With DFT-HSE06, we obtain for a near-interface carbon interstitial in Al2O3/4H-SiC(0001) (1.7 Å into the 4H-SiC from interface 2, the C face, (000-1), of 4H-SiC against Al2O3, bonded to 2 C at charge +2, bonded to 2 C + 1 Si at charge -2) (remark: one site in one model; includes a wider rearrangement of the stack; the defect moves or rebonds away from this site; not converged with the cell's size; this method missed its lab check) a Franck–Condon level for 0 → -1 above the valence band top of 4H-SiC of 2.13 eV, a Franck-Condon shift in the final state of the 0 → -1 charge transition of 0.46 eV, a Franck–Condon level for -1 → 0 above the valence band top of 4H-SiC of 1.18 eV, a Franck-Condon shift in the final state of the -1 → 0 charge transition of 0.48 eV and a mass-weighted structural difference between the equilibrium geometries in charge states 0 and -1 of 0.9 amu^½ Å.
With DFT-HSE06, we obtain for a near-interface oxygen interstitial in SiO2/4H-SiC(1-100) (within amorphous SiO2, 0.1 Å off interface 2, attached to 3 Si in charge state q = +2, to 2 Si in charge state q = -2) (remark: one site in one model; includes a wider rearrangement of the stack; the defect moves or rebonds away from this site; this method missed its lab check; includes rebonding) a Franck–Condon level for +1 → 0 above the valence band top of 4H-SiC of 2.85 eV, a Franck-Condon shift in the final state of the +1 → 0 charge transition of 1.67 eV, a Franck–Condon level for 0 → +1 above the valence band top of 4H-SiC of -0.09 eV, a Franck-Condon shift in the final state of the 0 → +1 charge transition of 1.27 eV and a mass-weighted structural difference between the equilibrium geometries in charge states +1 and 0 of 13.0 amu^½ Å.